Nb3V3IrAu (R3) was studied in LDA (remark: doubtful: it includes the strain energy of another functional's geometry), where its alloy formation enthalpy from the Pm-3 parent compounds V6IrAu and Nb6IrAu equals 42.45 meV atom⁻¹.